[HSE06] Sn6SiO8 (F-43m): calculated energy band gap = 2.25 eV
[BEEF-vdW] CdB (R-3m) (remark: doubtful: it relaxed to a cell whose proportions differ from the given one's by over 8%): electronic density of states near the Fermi level (within about 0.2 eV) = 0.323 states/eV per atom, Fermi-surface average of vF = 10.35 10⁵ m/s
[r²SCAN] Al3N2As (P63mc): formation energy = -0.88 eV atom⁻¹
[DD-r2SCANH] BSe (boron monoselenide) (R-3m), +1.6% biaxial strain in the (0001) plane: calculated smallest direct gap = 3.859 eV
[PBEsol] Na2SnTeO6 (R3), +2% uniaxial strain along [0001]: lowest zone-centre optic mode frequency (negative when imaginary) = 134.7 cm⁻¹, ε∞ (isotropic average) = 3.313, mean long-wavelength refractive index = 1.820, birefringence (ne − no) = -0.228
[PET-OMAD-S (machine-learned potential)] PtZn3 (Pmm2) (remark: without LO-TO splitting): highest Γ-point phonon frequency = 224 cm⁻¹
[TM] Ti2PtCuAl2 (P-6m2): formation energy = -0.57 eV atom⁻¹
[MACE-MPA-0 (machine-learned potential)] ZrTa2Ge2Si4 (C222): lowest zone-centre optic mode frequency (negative when imaginary) = 109.7 cm⁻¹
[PBEsol] AgCuZn2 (I-4m2): bulk modulus B = 123 GPa
[MS1] Y2InAl (Amm2): calculated energy band gap = 0.00 eV
[HISS] B20 PtAl: atomic volume = 14.3 Å³ per atom
[rVV10] Bi2OS2 (P4/nmm), -1.5% biaxial strain in the (110) plane (remark: without LO-TO splitting): highest Γ-point phonon frequency = 453 cm⁻¹